SiGe (F-43m) with Mn on 3.12% of the Si sites (7.3×10²⁰ cm⁻³), ordered alloy, periodic array of neutral dopants, at the undoped r2SCAN lattice, no spin-orbit coupling | LAK on r²SCAN geometries (remark: not checked against measurements; its carriers are neither clearly free nor bound; the valence band edge is ill-defined) | calculated E − E_VBM of the second-lowest majority-spin impurity band in the gap, band average 0.43 eV | calculated E − EV at the bottom of the second-lowest majority-spin in-gap impurity band 0.24 eV | calculated upper edge of the second-lowest majority-spin in-gap impurity band relative to the VBM 0.68 eV | fractional occupancy of the second-lowest impurity band in the band gap, majority spin 4 % | percentage of the second-lowest majority-spin gap impurity band residing on the Mn atom 21 % | weight of the second-lowest majority-spin in-gap impurity band on the atoms neighboring Mn 31 %